Calculated properties

formula	symmetry	case	theory	remark	result
amorphous InGaZnO_x (In/Ga/Zn molar ratio 1/4/1)	-	O atom (bonded to 1 In and 2 Ga; 2.68 Å from the defect) at an O vacancy (charge 0; the missing O was bonded to 3 Ga; nearest metals Ga at 1.5 Å, Ga at 1.6 Å, Ga at 2.6 Å, Ga at 3.5 Å and Zn at 3.5 Å)	HSE06 on r2SCAN geometries	such values missed their lab check; a learned potential made the glass	¹⁷O NMR quadrupolar coupling parameter C_Q 4.53 MHz
Sb_Si substituent at a Si dangling-bond site with three N back-bonds near the Si$_3$N$_4$/polar-GaN interfaces	-	5.1 Å from the N-face GaN (000$\bar{1}$) interface (interface 2) into the amorphous Si$_3$N$_4$	TASK	one site in one model; shallow levels aren't counted; the carrier is trapped on other atoms nearby	most stable defect charge state with the Fermi energy at the valence-band maximum of GaN 2 e; favored charge state under n-type-limit conditions, E$_F$ = E$_C$ of GaN -2 e
diffusion of subsurface S toward the stepped Rh(211) surface	-	sulfur at 1.4 atoms per nm², moving from its lowest energy minimum at depths of 2.15 to 4.3 Å to its lowest at depths up to 2.15 Å	r2SCAN+rVV10 on rescaled rev-vdW-DF2 geometries	not checked against measurements; the slab may have a lower magnetic state; metastable, as a structure with a displaced host atom lies lower; the saddle leads to a state with a displaced host atom; not the effective barrier, as the route passes a lower minimum that would trap the atom	energy of the saddle point relative to the starting site, without zero-point energy 0.32 eV
Sb2Te3	-	recoiling Sb atom, tetradymite structure, bonded to 6 Te, 140-atom cell at 0 K, at r2SCAN+rVV10's lattice, kicked along [-1 0.13 0.87 0.07], 18° from pointing at a bonded neighbour, on a line that passes 0.9 Å from the Te atom 2.8 Å ahead, one trajectory after a recoil of 32.6 eV	r2SCAN	not checked against measurements	stored energy of the relaxed damage 3.13 eV
bare GaN (10$\bar{1}$0) substrate	-	surface Ga atom (bonded to 3 N, and to Cl of the adsorbate; 0.1 Å below the adsorbate-free surface's top heavy atom) beside reacted AlMe2Cl (split into CH3AlCl (on Ga and N) and CH3 (on Ga)), adsorbate coverage of 1.01 per nm²	r2SCAN ΔSCF on r2SCAN+rVV10 geometries	its lab check passed, but had no case like this; other products may be lower	Ga 2p3/2 core-level shift with respect to the substrate line 0.51 eV; initial-state term of ΔE$_B$(Ga 2p3/2) relative to the substrate line 0.40 eV; ΔBE_final(Ga 2p3/2) vs. substrate peak 0.11 eV
aqueous oxidation of the Ge-Ge bond of GeH-Ge at a corner of a ten-atom cage cut from germanium and capped with H, as on a (111) face (a cluster model of germanium) by HO2⁻	-	explicit solvation by 3 extra waters, 1 molar etchant, oxidation in more than one elementary step	ωB97M-V/SMD//B3LYP-D4	this method missed its lab check; no saddle was found, so a constrained structure stands in for it	ΔE‡_el (separated reactants → TS1, Ge-O bond formation) 45.8 kJ mol⁻¹
V_O near the a-SiO$_2$/1L-MoS$_2$ interface	-	site in the amorphous SiO$_2$ film, 6.5 Å off interface 2, CN = 2 (Si)	HISS	one site in one model; one charge is only metastable; includes a wider rearrangement of the stack; the same calculation in HSE06 missed its lab check	ε(+2/0) − E$_{VBM}$ (monolayer MoS$_2$) -0.57 eV
aqueous conversion of [Ce(C2H7O7P2)(H2O)6]²⁺ (square antiprismatic, doublet, ligand bound by 2 phosphoryl O, protonated at alcohol O and phosphoryl O ×3) to [Ce(C2H7O7P2)(H2O)5]²⁺ (capped trigonal prismatic, doublet, ligand bound by 2 phosphoryl O, protonated at alcohol O and phosphoryl O ×3)	-	balanced by liquid water; ligand, in any protonation state: 1-hydroxyethane-1,1-diphosphonate	r2SCAN-D4/SMD//B3LYP-D4 with no outer waters	not checked against measurements; Ce's f orbital was held fixed, which can move it by several kJ/mol	ΔG°(25 °C) 6.7 kJ mol⁻¹
CH$_3$C(CH$_2$)CH$_3$(ads) on B-precovered Mo(110) with an B areal density of 23.2 × 10^14 cm⁻²	-	supercell area of 1.12 nm²	RPBE//rev-vdW-DF2	the same calculation in rev-vdW-DF2 missed its lab check on clean surfaces	adsorption energy (negative values indicate binding) -0.40 eV; change in adsorption energy relative to the clean surface (positive = weaker binding) -0.03 eV
B1 lead selenide	-	Y$_{Pb}$ defect	DD-RSH-CAM	a further charge may be stable; this method missed its lab check	highest stable defect charge state 1 e; lowest stable defect charge state 0.00 e
IrO$_2$ (iridium oxide)	No. 136	vacancy-mediated Ti diffusion, substitutional on the Ir site, paired with V_Ir	optB86b-vdW on r2SCAN geometries	not checked against measurements	solute–vacancy binding enthalpy at 0 K (positive when the pair is bound) 0.27 eV
h-BN	P63/mmc	Mg on B's site next to Si on B's site, at the measured lattice, charge +1, spin 1/2, about C1 symmetry, nucleus: N with 3 B at 1.43 to 1.45 Å, 2.39 Å from the atom with the most spin	r2SCAN on HSE06 geometries	in a test radical the isotropic part was over 25% off the all-electron value	¹⁴N Fermi contact hyperfine constant 9.41 MHz; axial part b of the ¹⁴N hyperfine interaction (A∥ = a$_{iso}$ + 2b) 2.88 MHz
pristine cobalt (0001) substrate	-	surface Co atom (bonded to 9 Co, and to Sn of the adsorbate; level with the adsorbate-free surface's top heavy atom; one of 2 alike) beside reacted SnCl4 (split into Sn (on Co) and 4 × Cl (on Co)), adsorbate coverage of 1.19 per nm²	RPBE ΔSCF on r2SCAN+rVV10 geometries	its lab check passed, but had no case like this; its calibration, in a metal, may not carry over; other products may be lower; about the mean of a spin-split line	Co 2p3/2 binding energy (referenced to the Fermi level, calibrated to one measured line) 778.17 eV
Al(CH$_3$)$_2$Cl* dissociating to Al(CH$_3$)Cl* + CH$_3$* on Al/Cu-terminated θ-CuAl$_2$ (101)	-	-	rev-vdW-DF2	-	aluminum-carbon distance in the activated complex (bond being broken) 2.74 Å; magnitude of the TS imaginary frequency with the slab atoms held fixed 76 cm⁻¹; q$_{Bader}$(ads) at the TS -0.21 e; zero-point energy contribution to the forward activation barrier -0.01 eV
Si–O bond-breaking reaction of SiF$_3$-OSiH$_3$ (SiO$_2$ cluster model) in water with NH$_2$OH as the O-nucleophile	-	explicit solvation by 3 further H2O, 1 mol dm⁻³ etchant, by an associative mechanism	ωB97M-V/SMD//B3LYP-D4	this method missed its lab check; in ωB97M-V/SMD it lies below a neighboring minimum, so is no barrier from that side	relative Gibbs energy of TS4 (2 H transfers, 25 °C, separated reactants taken as zero) 16.6 kJ mol⁻¹; Gibbs energy change from the isolated reactants to the fifth transition state (H transfer) at 25 °C 14.1 kJ mol⁻¹
amorphous In-Zn oxide (In:Zn = 1:5)	-	Zn atom (bonded to 5 O; 2.56 Å from the defect) at interstitial H (charge +1; as a hydroxyl; nearest metals Zn at 2.2 Å, Zn at 2.4 Å, Zn at 2.5 Å, Zn at 2.6 Å and Zn at 3.0 Å)	r2SCAN	not checked against measurements; a learned potential made the glass; includes a lasting rearrangement of the glass; without the cell's charged background, about 0.2 eV higher per unit of positive charge; with the core hole its sign may differ	Zn 1s binding energy shift in the initial-state approximation, relative to the Zn mean in the pristine film -0.07 eV; defect-induced initial-state shift in the Zn 1s binding energy of the same atom 0.02 eV
atomic Cl coadsorbed with a pre-existing N adlayer (5.4 atoms nm⁻²) on Si-terminated CoSi$_2$(111)	-	supercell area of 1.12 nm²	rev-vdW-DF2	the surface itself rearranges; the layer rearranges into a lower form than its reference; may include a further rebuilding of the surface; the layer is metastable	Bader charge on the adsorbate (net) -0.72 e; work-function difference between the surface with and without the adsorbate 0.20 eV; maximum harmonic vibrational wavenumber of the adsorbate 310 cm⁻¹
amorphous In2O3	-	O atom (bonded to 3 In; 3.26 Å from the defect) at interstitial H (charge -1; as H on metal; nearest metals In at 1.8 Å, In at 2.0 Å, In at 2.9 Å, In at 3.1 Å and In at 3.1 Å)	HSE06 on r2SCAN geometries	such values missed their lab check; a learned potential made the glass; usually not the lowest form at this charge; includes a lasting rearrangement of the glass	¹⁷O NMR quadrupolar coupling parameter C_Q 4.02 MHz
scission of the Si–N bond of SiF$_2$–NH in the SiNx ring cluster SiF$_2$NH(SiH$_2$NH)$_3$ by HF accompanied by H$_3$O⁺ in aqueous solution	-	3 extra explicit H2O, [preassociated etchant] = 1 M, associative alternative to the lowest-energy path found	ωB97M-V/SMD//B3LYP-D4	this method missed its lab check; ωB97M-V's Si-N barriers are far below those from measured etch rates	Δ‡G at 25 °C (greatest increase from the reactants or any preceding local minimum) 49.0 kJ mol⁻¹
Ga3AlP4	P-43m	Gd on Ga's site, an ordered alloy	r2SCAN	-	Q$_{Bader}$(Gd), q = 0 1.72 e
an O vacancy with added N near the interface of amorphous Al2O3 on amorphous InGa3Zn2O8	-	0.7 Å into the amorphous Al2O3 from interface 1	HSE06	one site in one model	total spin moment in charge state +4 1 μ_B; shortest bond length of the N atom, to O, charge state +4 1.291 Å; intrinsic atomic orbital (IAO) partial charge of N in charge state +4 0.15 e; max. Hirshfeld spin per atom (N, q = +4) 0.58 μ_B
In-Ga-O in the amorphous phase (In:Ga at. ratio 2:1)	-	O atom (bonded to 1 In and 2 Ga at 1.87 to 2.18 Å), non-defective cell, melt-quench realization 6	LAK on r2SCAN geometries	such values missed their lab check; a learned potential made the glass	¹⁷O NMR quadrupolar coupling parameter C_Q 5.51 MHz
Ti$_5$Si$_3$ (pentatitanium trisilicide)	No. 193	Mg$_{Ti}$ defect, lowest-energy inequivalent site	r2SCAN	-	atomic magnetic moment of magnesium 0 μ_B; Ω$_{rel}$ 3.5 Å^3; shortest Mg-Si interatomic distance 2.59 Å; shortest Mg-Ti interatomic distance 3.14 Å
non-polar orthorhombic (Pbcn) HfO2 with N on 1.56% of the anion sites and H on 1.56% of the anion sites	-	Hf$_{32}$O$_{62}$NH cell at its equilibrium lattice parameters	r2SCAN	not checked against measurements	energy above the polar orthorhombic phase (Pca2_1) 34.2 meV per formula unit